| Compound | Symmetry | Theory | Computed band gap [eV] |
|---|---|---|---|
| monoclinic SbAs₃O₆ | Pc | r2SCAN meta-GGA | 3.44 |
| zinc blende Sn₀.₅Si₀.₅ | - | HSE06 hybrid DFT | 1.09 |
| monoclinic Sn₅TiO₁₂ | Pc | G0W0 with spin-orbit coupling | 3.36 |
| CoBO3 | P6322 | HSE06 hybrid DFT | 3.19 |
| rhombohedral GaZn₄SbTe₄ | R3m | HSE06+D3 | 1.71 |
| hexagonal BiMn₂Te | P6̄m2 | r2SCAN meta-GGA | 0.00 |
| hexagonal InMg₃B₄ | P6̄m2 | r2SCAN meta-GGA | 0.00 |
| tetragonal SnGaSbO₆ | P4₂nm | DD-r2SCANH with spin-orbit coupling | 4.19 |
| orthorhombic beryllium silicon nitride | Pmc2₁ | HSE06 hybrid DFT | 6.39 |
| KAg3Sn4Ge3Si3As12 | R3 | r2SCAN+rVV10 | 0.28 |
| Ba2CdTe3 | Pnma | HSE06 hybrid DFT | 2.16 |
| orthorhombic Ti₃O₄F | Cmcm | DFT (PBEsol) | 0.00 |